Calculated properties

Zr2Nb3N5 (P-6m2, no. 187) was studied in PET-OMat-S (machine-learned potential), where its formation energy equals -1.26 eV/atom.
Within GGA-PBEsol, MgZn2O3 (Cmc2_1, no. 36) (-2% axial strain in the [010] direction) (remark: doubtful) is found to have a hole mass (harmonic mean over directions) of 0.796 m_e.
Within optB88-vdW, SrGe2 (I4/mmm, no. 139) is found to have a density of states within about 0.2 eV of the Fermi level of 0.502 states/eV per atom, a mean Fermi velocity of 4.741 10⁵ m/s, an elastic constant C11 of 44.76 GPa, an elastic constant C12 of 20.16 GPa, an elastic constant C13 of 2.53 GPa and an elastic constant C33 of 128.2 GPa.
Within GGA-PBEsol, InGa2AlO6 (R3, no. 146) is found to have a lattice constant a of 5.078 Å, a lattice constant c of 13.64 Å, a density of 6.169 g/cm³ and a mean distance to the nearest neighbour of 1.936 Å.
A 2D slab of TiPt2S2Se4 was studied in SCAN, where its calculated band gap equals 0.93 eV.
Measurements on unstrained LiIO3 (P63) find a density of 4.47 g/cm³ (single crystal). Measurements on unstrained LiIO3 (α, P63) find a = 5.481, c = 5.171 Å (single crystal). LiIO3 (P63) (+1% uniaxial strain along [0001]) was studied in GGA-PBEsol, where its lattice constant a equals 5.399 Å, its lattice constant c equals 5.113 Å, its density equals 4.678 g/cm³, its mean distance to the nearest neighbour equals 1.881 Å, its shortest distance from I to its first shell of neighbours equals 1.833 Å and its longest distance from I to its first shell of neighbours equals 1.833 Å.
Within GGA-PBEsol, ordered Sn0.75Ge0.25O2 (Pmmm, no. 47) (biaxial ε∥ = -1.5%, (001) plane) is found to have a calculated band gap of 1.04 eV.
Within revPBE, ordered Ta0.5Nb0.5N (Imm2, no. 44) is found to have a hole mass (harmonic mean over directions) of 0.165 m_e.
HfSeS (P-3m1, no. 164) (biaxial ε∥ = -1.5%, (0001) plane) was studied in PBE+D3(BJ), where its lattice constant a equals 3.602 Å, its lattice constant c equals 23.82 Å, its density equals 7.187 g/cm³, its mean distance to the nearest neighbour equals 2.591 Å, its shortest distance from S to its first shell of neighbours equals 2.536 Å and its longest distance from S to its first shell of neighbours equals 2.538 Å.
YbNb2O6 (P4/mmm, no. 123) was studied in MACE-MPA-0 (machine-learned potential), where its volume equals 13.7 Å³/atom.
Within r²SCAN, a 2D slab of HfSn2S5Se (strained +1.5% along both in-plane axes) is found to have a mean distance to the nearest neighbour of 2.580 Å, a height between the outermost atoms of 3.063 Å, a shortest distance from Se to its first shell of neighbours of 2.672 Å and a longest distance from Se to its first shell of neighbours of 2.771 Å.
Ga5AlNAs5 (Pm, no. 6) was studied in GFN1-xTB (tight binding), where its elastic Debye temperature equals 295.2 K.